Within r2SCAN on HSE06 geometries, Pt on Si's site in α-quartz SiO2 (P3221) (charge +1, spin 1/2, about C2 symmetry, nucleus: O with 2 Si at 1.60 to 1.61 Å, 4.27 Å from the atom with the most spin, mean of 2 alike) (remark: the ground state is unsure) is found to have a quadrupole coupling eQVzz/h of ¹⁷O of -4.78 MHz and a net spin on the atom (in its Voronoi cell) of 0.018 electrons.